{"formula": "ScKSTe", "sg": "No. 160", "case": "+1.5% uniaxial strain along [11-20]", "xc": "PBE", "energy difference ΔE with respect to the unstrained lattice [meV/atom]": 1.113, "axial stress under uniaxial loading (tensile positive) [GPa]": 0.888}
{"formula": "HfGe4SiN8", "sg": "No. 12", "case": "-2.25% uniaxial strain along [001], other dimensions held", "xc": "PET-OMat-S (machine-learned potential)", "energy difference ΔE with respect to the unstrained lattice [meV/atom]": 7.533, "axial stress under uniaxial loading (tensile positive) [GPa]": -10.56}
{"formula": "fluorite-type CoSi2", "case": "+3% uniaxial strain along [111], other dimensions held", "xc": "GFN1-xTB (tight binding)", "energy difference ΔE with respect to the unstrained lattice [meV/atom]": 8.618, "axial stress under uniaxial loading (tensile positive) [GPa]": 6.299}
{"formula": "FeRuTe2Se2", "sg": "No. 10", "case": "+0.5% biaxial strain in the (100) plane", "xc": "PBE", "remark": "doubtful", "energy difference ΔE with respect to the unstrained lattice [meV/atom]": 0.624, "average in-plane stress (tensile positive) [GPa]": 1.059}
{"formula": "Mn2PI", "sg": "No. 8", "case": "-3% uniaxial strain along [100]", "xc": "SevenNet-0 (machine-learned potential)", "energy difference ΔE with respect to the unstrained lattice [meV/atom]": 2.997, "axial stress under uniaxial loading (tensile positive) [GPa]": -1.678}
{"formula": "Y2Cl3", "sg": "C2/m", "case": "+3.6% biaxial strain in the (001) plane", "xc": "PET-OMat-S+D3(BJ) (machine-learned potential)", "energy difference ΔE with respect to the unstrained lattice [meV/atom]": 10.55, "average in-plane stress (tensile positive) [GPa]": 1.718}
{"formula": "AlInSc3N5", "sg": "No. 160", "case": "-2% uniaxial strain along [1-100]", "xc": "PET-OMat-S (machine-learned potential)", "energy difference ΔE with respect to the unstrained lattice [meV/atom]": 4.543, "axial stress under uniaxial loading (tensile positive) [GPa]": -6.592}
{"formula": "HfSeTe", "case": "free-standing 2D crystal, +1.5% biaxial strain in its plane", "xc": "r2SCAN", "energy difference ΔE with respect to the unstrained lattice [meV/atom]": 4.227, "mean in-plane 2D stress (positive = tensile) [N/m]": 1.122}
{"formula": "InTe", "sg": "No. 194", "case": "-2.4% biaxial strain in the (0001) plane", "xc": "PBE+D3(BJ)", "energy difference ΔE with respect to the unstrained lattice [meV/atom]": 8.316, "average in-plane stress (tensile positive) [GPa]": -1.599}
{"formula": "FeBr2", "case": "free-standing 2D crystal, +2% biaxial strain in its plane", "xc": "MACE-MPA-0 (machine-learned potential)", "energy difference ΔE with respect to the unstrained lattice [meV/atom]": 4.196, "mean in-plane 2D stress (positive = tensile) [N/m]": 0.779}
{"formula": "ZnHg3MgTe5", "sg": "No. 44", "case": "+0.75% biaxial strain in the (100) plane", "xc": "PBEsol", "energy difference ΔE with respect to the unstrained lattice [meV/atom]": 0.761, "average in-plane stress (tensile positive) [GPa]": 0.499}
{"formula": "AlCrW2N2", "sg": "No. 99", "case": "-0.5% biaxial strain in the (001) plane", "xc": "SevenNet-0 (machine-learned potential)", "remark": "doubtful: it relaxed to a cell whose proportions differ from the given one's by over 8%", "energy difference ΔE with respect to the unstrained lattice [meV/atom]": 0.924, "average in-plane stress (tensile positive) [GPa]": -2.804}
{"formula": "Al3Ni3Zr2Y", "sg": "No. 44", "case": "-2.4% biaxial strain in the (001) plane", "xc": "PBE", "remark": "doubtful", "energy difference ΔE with respect to the unstrained lattice [meV/atom]": 13.07}
{"formula": "CsCl-type RuTi", "case": "+2% uniaxial strain along [001]", "xc": "SevenNet-l3i5 (machine-learned potential)", "energy difference ΔE with respect to the unstrained lattice [meV/atom]": 3.982, "axial stress under uniaxial loading (tensile positive) [GPa]": 4.321}
{"formula": "Cd8SSeTe6", "sg": "No. 25", "case": "+0.5% biaxial strain in the (100) plane", "xc": "Stillinger-Weber (force field)", "energy difference ΔE with respect to the unstrained lattice [meV/atom]": 0.405, "average in-plane stress (tensile positive) [GPa]": 0.412}
{"formula": "C", "sg": "No. 227", "case": "+1% biaxial strain in the (111) plane", "xc": "PBEsol", "energy difference ΔE with respect to the unstrained lattice [meV/atom]": 4.239, "average in-plane stress (tensile positive) [GPa]": 12.20}
{"formula": "Ca3GeS", "sg": "Imma", "case": "-4.5% uniaxial strain along [010], other dimensions held", "xc": "LDA", "energy difference ΔE with respect to the unstrained lattice [meV/atom]": 12.52, "axial stress under uniaxial loading (tensile positive) [GPa]": -3.508}
{"formula": "ordered Hf0.5Ti0.5Ge", "sg": "No. 51", "case": "+3.6% biaxial strain in the (001) plane", "xc": "PBEsol", "remark": "doubtful", "energy difference ΔE with respect to the unstrained lattice [meV/atom]": 24.86}
{"formula": "InCuPI", "sg": "No. 24", "case": "+3% biaxial strain in the (100) plane, other dimensions held", "xc": "PET-OMat-S (machine-learned potential)", "energy difference ΔE with respect to the unstrained lattice [meV/atom]": 11.61, "average in-plane stress (tensile positive) [GPa]": 2.037}
{"formula": "WSe3", "sg": "No. 127", "case": "-0.75% biaxial strain in the (001) plane", "xc": "PBE+D3(BJ)", "energy difference ΔE with respect to the unstrained lattice [meV/atom]": 0.274, "average in-plane stress (tensile positive) [GPa]": -0.146}
{"formula": "InB2AlP4", "sg": "No. 38", "case": "-1% uniaxial strain along [001]", "xc": "PET-MAD-S 1.6+D3(BJ) (machine-learned potential)", "energy difference ΔE with respect to the unstrained lattice [meV/atom]": 0.943, "axial stress under uniaxial loading (tensile positive) [GPa]": -1.838}
{"formula": "InGa2AlAs4", "sg": "P-4m2", "case": "-3.6% uniaxial strain along [100], other dimensions held", "xc": "PW91", "energy difference ΔE with respect to the unstrained lattice [meV/atom]": 12.55, "axial stress under uniaxial loading (tensile positive) [GPa]": -4.520}
{"formula": "CoPd", "sg": "P3m1", "case": "-1% biaxial strain in the (11-20) plane", "xc": "SevenNet-0 (machine-learned potential)", "energy difference ΔE with respect to the unstrained lattice [meV/atom]": 2.009, "average in-plane stress (tensile positive) [GPa]": -2.378}
{"formula": "Cd2SSe", "sg": "R3m", "case": "+1% biaxial strain in the (0001) plane", "xc": "PBE+D3(BJ)", "energy difference ΔE with respect to the unstrained lattice [meV/atom]": 1.372, "average in-plane stress (tensile positive) [GPa]": 0.849}